Task: estimate the SCAN result for Rb2Te (rubidium telluride) [P63/mmc] (under 3 GPa).
Answer: direction-averaged hole mass m_h (harmonic mean) 0.440 m0

Q: What does DFT-PBE give for Mg2ZrTiS6 [R3]?
A: The volume per atom is 20 Å³ per atom.

Q: What does DFT-r2SCAN give for CaNb2V2O11 [R-3m]?
A: The maximum spin magnetic moment on a single atom is 0.000 Bohr magnetons.

Q: What does DFT-r2SCAN give for ScTe [P63/mmc] (+3% uniaxial strain along [0001])?
A: The energy relative to the unstrained structure is 3.828 meV/atom and the tension-positive uniaxial stress is 1.690 GPa.

Task: estimate the r²SCAN+rVV10 result for MoTe2 [P21/m].
Answer: D(E) averaged from about 0.4 eV below to about 0.4 eV above E_F 0.295 states/eV per atom

Task: estimate the GW (G₀W₀@LDA) result for ZrO2 (zirconium oxide) [P42/nmc].
Answer: calculated E_g (direct) 5.798 eV
Experimentally, ZrO2 (tetragonal, P42/nmc) has a smallest direct gap of 5.87 eV (film, nanostructure, 5 nm layers in Al2O3 nanolaminate, Al2O3 absorption subtracted, optical transmission and reflection).

Task: estimate the DFT-PBE result for ordered ZrGe0.5Si0.5O4 [Cmmm].
Answer: volume per atom 11 Å³ per atom

Q: What does PET-OMat-S+D3(BJ) (machine-learned potential) give for ordered GaSe0.5S0.5 [R3m] (under 6 GPa)?
A: The volume per atom is 20 Å³ per atom.